Compound  Space group  System  Theory  Density of states within about 0.4 eV of the Fermi level [states/eV per atom]
yttrium tantalum germanide (YTaGe)  I4/mmm, No. 139  neutral tantalum interstitial (Ta_i), supercell size: 30 atoms  HSE06  0.532